When a pair of substitutional molybdenum (replacing copper) and interstitial hydrogen atoms in Cu [Fm-3m, No. 225] (separated by 1.80 Å, 3 host atoms adjacent to both, 3 Cu around H, 108-site supercell) is calculated with DFT-r2SCAN, the shortest hydrogen-copper distance is 1.65 Å.